Simulation summary

Q: What does rev-vdW-DF2 give for CH3CCH adsorbed on Al-terminated RuAl(100) (remark: the program warned about an electronic state)?
A: The shortest adsorbate-to-substrate C–Al bond distance is 2.00 angstrom, the maximum C–H bond distance in the adsorbate is 1.11 angstrom and the r_max(C–C), adsorbate-internal bonds is 1.50 angstrom.

Q: What does ωB97M-V//ωB97X-D3(BJ) give for the gas-phase dissociation GaH2(NMe3)⁺ → GaH2⁺ + NMe3 (remark: not checked against measurements)?
A: The energy change on dissociation at 0 K is 2.57 eV.

Q: What does r2SCAN+rVV10//rev-vdW-DF2 give for Ni(111) with adsorbed CH3N(C)CH2C (remark: the same calculation in rev-vdW-DF2 missed its lab check)?
A: The formation energy relative to CH4(g), NH3(g) and H2(g) is 5.00 eV.

Task: estimate the ωB97M(2)//PBE0-D3(BJ) result for the gas-phase reaction CH3CHNH → CH2CHNH + H (remark: not checked against measurements).
Answer: enthalpy of reaction at 298 K 387.3 kJ/mol

Q: What does r²SCAN give for (0001) cleavage through a layer of substitutional Ca on Ru sites in ruthenium (P63/mmc, #194) (Γ_Ca = 3.95 nm⁻² (1 per 4 primitive 2D cells), cell charge q = 0, cleaved between atomic planes spaced by 2.13 Å)?
A: The decohesion stress at 2.2 Å opening without atomic relaxation is 7.09 GPa.

Task: estimate the GGA-PBEsol result for a 2-atom Cu cluster on bare Ge(100), with buckled dimers (p(2×2)) (unreacted with the surface) (remark: the same calculation in r2SCAN+rVV10 missed its lab check; an atom lies within the surface).
Answer: energy of the heaped or upright form less the flat-lying form 0.67 eV

Task: estimate the PBE0-D3(BJ) result for gaseous SiMe3(StBu).
Answer: dipole moment of the molecule, μ 1.63 D, highest occupied molecular orbital (HOMO) energy -6.49 eV, calculated E_gap (HOMO-LUMO) 6.21 eV, zero-point vibrational energy 617.3 kJ/mol, S°(298 K) 485 J/(mol K) and harmonic ν̃ of the most intense IR band 860 1/cm

Task: estimate the binary-encounter-Bethe (BEB) theory on Hartree-Fock orbitals with an ωB97M-V threshold result for gaseous CrCl4 (name: chromium tetrachloride) (remark: not checked against measurements; its ionization threshold is unsure; Hartree-Fock's electronic state may differ from DFT's).
Answer: total EI cross section (12 eV) 0.466 Å², total EI cross section (15 eV) 1.87 Å², total EI cross section (20 eV) 5.60 Å², total EI cross section (30 eV) 10.4 Å², total EI cross section (50 eV) 14.4 Å² and total EI cross section (70 eV) 15.2 Å²

Q: What does HSE06 (partly with r2SCAN force constants) + T-matrix and Boltzmann transport give for Si on N's site in wurtzite GaN (P63mc) (charge -1, no free-carrier scattering, averaged over directions) (remark: the same calculation in r2SCAN missed its lab check on dopants that give free carriers; the defect's scattering is probably a little low; the change in the bonds probably reaches beyond the atoms calculated)?
A: The defect concentration at which κ_latt(300 K) is 10% below its defect-free value is 8.5e+18 cm^-3 and the defect concentration at which κ_latt(300 K) is 50% below its defect-free value is 1.3e+20 cm^-3.

Task: estimate the r2SCAN+rVV10 result for the etch step (*N)2(*NH)SiF + HF(g) → (*N)2SiF2 + *NH2 (HF breaking the Si-N back bond (to *NH)) on NH2/NH-terminated a-Si3N4 (4.3 NH2 nm⁻², 4.3 NH nm⁻²) (cleavage of the 1.70 Å bond of the Si initially coordinated by F at 1.61 Å and N at 1.70, 1.78 and 1.82 Å, cell area 1.16 nm²) (remark: not checked against measurements; one patch of a glass that a learned potential made; one site of one small amorphous model; the surface is metastable, as it has a lower form).
Answer: pre-reaction adsorption energy (negative = favorable) -0.62 eV

Q: What does r2SCAN on r2SCAN+rVV10 geometries give for a substrate-free TiO2 film (tetragonal rutile, P42/mnm) with (001) orientation and 10 layers of cations (both in-plane lattice parameters strained by +2%, bare faces) (remark: not checked against measurements)?
A: The surface formation energy (mean of both faces, relative to the equally strained crystal) is 1.41 J/m² and the vacuum-level difference ΔE_vac between the two sides (absolute value) is 0.03 eV.

Task: estimate the r2SCAN+rVV10 result for a C atom (bonded to H and 2 C; 3.0 Å above the adsorbate-free surface's top heavy atom) of intact adsorbed pyridine on bare C54-TiSi2(001) (coverage 0.64 per nm²) (remark: the thin slab distorts; the surface is metastable, as it has a lower form).
Answer: C-H bond distance 1.08 angstrom, d_min(C–C) 1.36 angstrom and upper end of the C–C bond-length range 1.43 angstrom

Task: estimate the r2SCAN+rVV10 result for non-polar orthorhombic HfO2 (space group Pbcn) doped with 3.12 cat.% Si (zero external stress, random alloy modelled by one Hf31SiO64 SQS) (remark: not checked against measurements).
Answer: energy referenced to the polar Pca21 structure 44.1 meV per formula unit

Task: estimate the optB88-vdW//rev-vdW-DF2 result for the reaction NHNH* → 2 NH* on Hf/N-terminated HfN(100) (remark: the same calculation in rev-vdW-DF2 missed its lab check; the program warned about an electronic state).
Answer: Ea from the adsorbed reactant 1.02 eV and transition-state energy referenced to the vapour-phase reactant -2.20 eV

Task: estimate the r2SCAN with spin–orbit coupling + Boltzmann transport with a constant mean free path result for C14 LaOs2 (after r2SCAN structural relaxation) (remark: the same calculation in r2SCAN missed its lab check).
Answer: 1/(e·abs(mean RH)) at 295 K 2.49 ×10²² cm⁻³ and Hall mobility at 295 K normalized to a 1 nm mean free path 1.72 cm² V⁻¹ s⁻¹

Task: estimate the a collision-limit estimate on PBE0-D3(BJ) result for the gas-phase reaction Ir(Me-amd)(chd) → Ir(Me-amd) + chd (Me-amd: N,N'-dimethylacetamidinato, chd: 1,3-cyclohexadiene) (remark: not checked against measurements).
Answer: log₁₀ of the upper-bound high-pressure-limit rate coefficient in s⁻¹ at 200 °C -25.2, log₁₀ of the upper-bound high-pressure-limit rate coefficient in s⁻¹ at 300 °C -17.1 and log₁₀ of the upper-bound high-pressure-limit rate coefficient in s⁻¹ at 400 °C -11.5

Task: estimate the r2SCAN on r2SCAN+rVV10 geometries result for an O atom (bonded to C, and to Al of the surface) of intact adsorbed acetic acid on clean (111) surface of aluminum (surface coverage 0.91 nm⁻²).
Answer: ground-state Bader charge of O -1.38 e, QTAIM charge of O in the presence of the core hole, including the hole's charge -0.83 e and adsorbate's uptake of Bader electrons in response to core ionisation (overstates the charge transfer) 0.41

Q: What does PBEsol on rescaled RPBE geometries give for one oxygen atom captured by a single vacancy in cobalt (P63/mmc, #194) (ferromagnetic, equilibrium vacancy concentration, p(O2) = 1 bar, assuming no compound formation) (remark: not checked against measurements)?
A: The log10 of the equilibrium concentration of dissolved O in atoms per host atom at 100 °C is -15.3, the log10 of the equilibrium concentration of dissolved O in atoms per host atom at 400 °C is -10.1 and the log10 of the equilibrium concentration of dissolved O in atoms per host atom at 800 °C is -7.7.

Task: estimate the PBE0-D3(BJ)//ωB97X-D3(BJ) result for the gas-phase dissociative ionization e⁻ + SnH3(iPr) → SnH3 + iPr⁺ + 2 e⁻ (remark: not checked against measurements).
Answer: 0 K thermochemical threshold energy 9.82 eV

Q: What does r2SCAN+rVV10 give for the reaction O-H* + SiMe2(NMe2)2 → O-SiMe2(NMe2)* + HNMe2 (SiMe2(NMe2)2 = bis(dimethylamino)dimethylsilane) on native oxide of molybdenum, modeled as amorphous MoO3 with 4.1 OH per nm² (slab cell with a surface area of 1.46 nm²) (remark: not checked against measurements; one patch of a glass that a learned potential made)?
A: The net reaction energy with reactants and products at infinite separation is -1.21 eV.

Task: estimate the harmonic transition-state theory on optB88-vdW//rev-vdW-DF2 result for the reaction cyclo[CH(O)CHCH2CH2CHCH]* → chd* + O* on Rh(211) (chd: 1,3-cyclohexadiene) (remark: the same calculation in rev-vdW-DF2 missed its lab check on barriers).
Answer: log10 kf(200 °C) in s⁻¹ 8.4, log10 kf(300 °C) in s⁻¹ 9.2, log10 kf(400 °C) in s⁻¹ 9.8 and log10 of the reverse rate constant in s⁻¹ at 300 °C, per site at unit coverages -4.1

Task: estimate the rev-vdW-DF2 result for the decomposition of adsorbed H2O to adsorbed OH and adsorbed H on the silicon-terminated (10-11) face of hexagonal MoSi2 (remark: not checked against measurements).
Answer: energy change of the surface reaction, each species adsorbed on its own -1.19 eV

Q: What does GGA-PBEsol give for the Hf site occupied by Ti in a stack of amorphous HfO2 between two TiN(001) contacts (interface #1, 2.1 Å from the electrode's outermost atomic layer, first shell of 1 N and 5 O, 8.6×10¹³/cm²) (remark: one site in one model; not checked against measurements)?
A: The formation energy at the electrode's Fermi level (against hcp Ti and hcp Hf) is 0.78 eV.

Q: What does transition-state theory on rev-vdW-DF2//r2SCAN+rVV10 give for the reaction O-H* + MoCl5 → O-MoCl4* + HCl at a full inhibitor layer of methanesulfonic acid (bound by MeSO3H + OH* → CH3SO3* + H2O; 3.4 per nm²), less one molecule per cell, on non-crystalline SiO2 with 4.1 surface OH groups per square nanometer (1.45 nm² surface unit cell, gas-phase pressure of 10 Pa) (remark: not checked against measurements; an unconfirmed saddle; one patch of a glass that a learned potential made; the slab has a lower form; with estimated vibrations)?
A: The decadic logarithm of the rate coefficient in s⁻¹ for reaction out of the adsorbed state at 400 °C is 0.0.